{"compound": "α-cristobalite SiO₂(101) with 4.9 × 10¹⁴ F atoms per cm²", "system": "ligand transfer F* + CH3OH → OCH3* + HF, which hands OCH3 to a top Si atom (originally bonded to 3 O and 1 F), 1.63 nm² supercell", "method": "ωB97M-V//r2SCAN+rVV10 with a CCSD(T) cluster correction", "remark": "not checked against measurements", "adsorption energy before reaction (negative if bound) [eV]": -0.43, "reaction energy (from the separated reactants to the separated products) [eV]": 0.23, "reaction energy (from the separated reactants to the adsorbed products, before desorption) [eV]": -0.05, "desorption energy of the gaseous product [eV]": 0.28}
{"compound": "Si(100)-(2×1) with H-Si-Si-H surface dimers", "system": "reaction Si-H* + FeCp2 → Si-Fe(C5H5)* + CpH (ligand exchange on a hydrogen-ended surface), 1.18 nm² supercell", "method": "RPBE//r2SCAN+rVV10", "remark": "not checked against measurements", "adsorption energy before reaction (negative if bound) [eV]": 0.31, "reaction energy (from the separated reactants to the adsorbed products, before desorption) [eV]": 2.81}